1. In2GaAlP4 [R3m, no. 160], -1.6% biaxial strain in the (0001) plane: PBEsol directionally averaged hole effective mass (harmonic mean) 0.226 m_0, strain energy per atom 5.971 meV/atom, mean in-plane stress σ_∥ (positive = tensile) -2.629 GPa
2. Hf3VRh4 [I4/mmm]: PBEsol elastic stiffness constant C33 264.9 GPa, elastic stiffness constant C44 74.01 GPa, polycrystalline Poisson's ratio ν (Hill average) 0.364, v_L (polycrystal) 4.608 km/s, shear sound speed (polycrystalline) 2.132 km/s, Θ_D (elastic) 283.2 K
3. Mo3Ru3AgAl [Pmm2]: PBEsol electronic density of states near the Fermi level (within about 0.2 eV) 0.956 states/eV per atom
4. delta′-dititanium nitride [I41/amd, no. 141], -1.2% uniaxial strain along [001]: GFN1-xTB (tight binding) strain energy per atom 0.444 meV/atom, axial stress under uniaxial loading (tensile positive) -1.385 GPa